Calculated properties

amorphous HfOF2, ligand transfer F* + BCl3 → Cl* + BFCl2, which hands Cl to a top Hf atom (originally bonded to 6 F), 1.39 nm² cell by rev-vdW-DF2//r2SCAN+rVV10 (remark: not checked against measurements; one site of one small amorphous model) -> pre-reaction adsorption energy, negative for a bound state -0.42 eV, reaction energy from the separated reactants to the separated products -0.29 eV, final-state energy before desorption, relative to the separated reactants -0.54 eV, desorption energy (E_des) of the gas-phase product 0.25 eV
reaction Ti(CH3)Cp2* → TiCp2* + CH3* on Si-terminated TiSi(210) (axes b < c < a) by RPBE//rev-vdW-DF2 (remark: the surface itself rearranges; only an estimate, as no saddle converged) -> E_TS − E_IS, with the adsorbed reactant as initial state 1.20 eV
CoCp2 adsorbed on bare GaAs(110), coverage 0.74 per nm², intact by r2SCAN+rVV10 -> shortest bond from adsorbate C to surface Ga 2.31 Å, largest change in d(Co–C) from the free to the adsorbed molecule 0.089 Å, maximum adsorption-induced C–C bond length change 0.038 Å
gaseous Si(OMe)3(dmp), name: (3-dimethylaminopropyl)trimethoxysilane by B2GP-PLYP-D3(BJ)//ωB97X-D3(BJ) (remark: not checked against measurements) -> vertical IP 8.02 eV, first adiabatic ionization energy 7.13 eV
In interstitial near the amorphous HfO2/amorphous In3GaZn2O8 interface, depth 0.7 Å in amorphous In3GaZn2O8 measured from interface 1, 5 O bonds in the +3 charge state, 1 Hf + 3 O + 1 Zn bonds in the +1 charge state by HSE (remark: one site in one model; a metastable level; the glass itself may hold the carrier; this method missed its lab check; includes rebonding) -> vertical transition level relative to the a-In3GaZn2O8 valence band maximum, q = +2 → +1 2.64 eV, E_relax after vertical transition (+2 → +1) 0.84 eV, vertical transition level relative to the a-In3GaZn2O8 valence band maximum, q = +1 → +2 0.82 eV, E_relax after vertical transition (+1 → +2) 0.98 eV, mass-weighted atomic displacement on charge capture or emission, ΔQ (+2/+1) 5.8 amu^½ Å
ferroelectric LiTaO3, Pt interstitial by DD-RSH-CAM -> Pt–O nearest-neighbour bond length for charge 0 1.95 Å, Pt–O nearest-neighbour bond length for charge -1 1.94 Å, Pt–O nearest-neighbour bond length for charge -2 2.20 Å
bare tetragonal SrTiO3(001), TiO2-ended, ordered monolayer of the amine C10H6F17N (R-NH2 → RNH2*, R = 1H,1H,2H,2H-perfluorodecyl), coverage 1.65 molecules nm⁻², 1 per surface cell by rev-vdW-DF2 (remark: not checked against measurements) -> ΔE_rxn per molecule (vs uncoated surface + gas, negative if favourable) -2.04 eV, area-normalised energy of reaction between the uncoated substrate and the vapour (negative when exothermic) -3.4 eV/nm²
freestanding GaN thin film with (0001) orientation and 7 cation layers derived from the wurtzite structure (P63mc), 2×2 cell, 3 OH⁻ on the positive face and 3 H⁺ on the negative face, 1 Y substituting Ga per 35 Å² cell, dopants in the outermost cation layer of the negative face by PBEsol on r2SCAN+rVV10 geometries (remark: the same calculation in r2SCAN+rVV10 missed its lab check) -> yttrium segregation energy with respect to the slab center (negative values favor segregation) -0.037 eV per Y
Bi atom inserted into amorphous Ta50N32O18, inserted into the largest voids, then relaxed, average over sites by r²SCAN (remark: this method missed its lab check; a learned potential made the glass; single hops understate the barrier to diffusion) -> E_m of the easiest single hop 2.46 eV, dissolution energy at the saddle point of the lowest-barrier hop, relative to bulk Bi 4.50 eV
CH2N adsorbed on Si-terminated Mo3Si(110) precovered with 17.7 Si per nm², 1.35 nm² cell by optB88-vdW//rev-vdW-DF2 (remark: the same calculation in rev-vdW-DF2 missed its lab check on clean surfaces; the surface itself rearranges; the layer rearranges into a higher form than its reference, and a lower one may exist; the search may have missed a lower arrangement of the layer) -> formation energy w.r.t. CH4(g) + NH3(g) + H2(g) 0.78 eV, adsorption energy penalty vs. the clean surface (positive = weaker binding) -0.14 eV
O-site F in amorphous Ga-Zn mixed oxide ([Ga]:[Zn] = 2:1), on a threefold-coordinated O site with Ga (1.82, 1.95 Å) and Zn (1.98 Å) neighbors in the pristine host by HSE (remark: a learned potential made the glass; not checked against measurements; one site in one model) -> Fermi level, counted upwards from the conduction band minimum, at which the ion takes two electrons and parts into a neutral O vacancy and a distant ion (charge +1) 0.18 eV
a shorted capacitor of wurtzite Al0.67Sc0.33N (0001) between W(110) electrodes, 8 cation planes thick, ordered alloy with zigzag chains of the rarer cation, bcc W strained to fit the film, abrupt single-domain model, with 2/3 N added for each outermost cation at its top interface, polarized toward the top interface by TASK on r2SCAN+rVV10 geometries (remark: not checked against measurements) -> change in electron barrier height at the top interface relative to the stoichiometric interface 0.58 eV
acid hydrolysis of the Si-O bond of Si(CF3)(OH)2-OSiH3 by H3O⁺ in water (cluster model of a low-k film or silane monolayer), 3 additional explicit water molecules, 1 M etchant, associative mechanism by PBE0-D3(BJ)/SMD//B3LYP-D4 (remark: this method missed its lab check; the change with temperature is unreliable; probably too high, as the hydronium must stay beside the bond) -> log10(k_Eyring/s⁻¹) per bond at 80 °C with 1 mol/L etchant -1.5, log10(k_Eyring/s⁻¹) per bond at 160 °C with 1 mol/L etchant -0.8
non-crystalline Ga-Zn oxide of metal composition Ga:Zn = 1:1, O atom (neighbours Ga at 1.90 Å (which has 4 O), Zn at 2.01 Å (4 O), Zn at 2.07 Å (4 O), Ga at 2.11 Å (5 O)), non-defective cell, melt-quench realization 2, spectrum broadened by 1 eV, photon energies calibrated using the experimental ZnO peak by r2SCAN with a full core hole (remark: not checked against measurements; a learned potential made the glass) -> X-ray absorption cross-section σ at O K-edge peak 1 of 2 1.02 Mb, σ_peak (O K-edge, 2nd of 2 peaks) 1.21 Mb
an extra Ni atom in amorphous Al3O3N, charge +2, Fermi level at mid-gap, mean over cells' lowest sites by HSE06 on r2SCAN geometries (remark: not checked against measurements; a learned potential made the glass; the glass settled further in some cells) -> solution energy relative to an isolated Ni atom -2.15 eV
N_O defect near the interface between amorphous Al2O3 and the amorphous InGa3Zn2O8 beneath it, a-InGa3Zn2O8 side, 1.1 Å from interface 1, local coordination 2 Ga + 1 In by HSE (remark: one site in one model) -> net spin moment, q = +1 0.00 Bohr magnetons, d_min of the N atom (bond to O, q = +1) 1.476 Å, q_IAO(N), charge state +1 -0.64 e